DFT results

Formula; Symmetry; Theory; Formation energy [eV/atom]
H₆IrLiPb; F-43m, No. 216; SevenNet-0 (machine-learned potential); -0.24
ordered KLi₂As₀.₅Sb₀.₅; Pmm2, No. 25; r2SCAN meta-GGA; -0.71